DFT results

We ran r²SCAN+U+rVV10 on an AlMn3I7(0001) slab (R-3) and found that its ionisation energy is 5.38 eV.
When the (001) surface of CuGa3As2Te2 (P-4m2) is calculated with r²SCAN+rVV10, the ionisation energy is 5.37 eV.
We ran r2SCAN on a EuB2O4(010) slab (Pccn) and found that its ionisation energy is 1.64 eV.
When a Ga2InTe3(20-1) slab (C2/m) is calculated with r²SCAN+rVV10, the ionisation energy is 5.23 eV.